Calculated properties

Compound & Symmetry & System & Functional & Result & measured \\
\hline
rhombohedral molybdenum iridium oxide Mo3IrO8 & R-3 & (0001) biaxial strain, ε = -2.4% & LDA & density of states within about 0.4 eV of the Fermi level 0.610 states/eV per atom; spin polarisation near the Fermi level 15.12 %; largest spin moment on one atom 0.886 μB & - \\
VWMo2S8 & P-6m2 & on the lattice of TaWMo2S8 & PBE+D3(BJ) & density of states within about 0.4 eV of the Fermi level 0.149 states/eV per atom; spin polarisation near the Fermi level -26.63 %; largest spin moment on one atom 0.750 μB & - \\
B2 MnZn & Pm-3m & (001) biaxial strain, ε = -3.6% & LDA & density of states within about 0.4 eV of the Fermi level 0.742 states/eV per atom; largest spin moment on one atom 3.102 μB & unstrained Mn0.50Zn0.50 (alloy, β1, CsCl type, Pm-3m): ordered moment = 3.4 μB (for Mn, canted, total Mn moment, neutron diffraction) \\
monoclinic HfZrCN & Cm & +1.6% [100] uniaxial strain & LDA & density of states within about 0.4 eV of the Fermi level 0.234 states/eV per atom; energy relative to the unstrained cell 3.902 meV/atom; uniaxial stress, positive in tension 6.896 GPa & - \\